DFT results

Mg2Hg4S2TeSe3 (space group P1); optPBE-vdW (remark: doubtful: it includes the strain energy of another functional's geometry); energy of mixing from MgHg2STe2 and MgHg2SSe2 in the Cm structure -2.688 meV/atom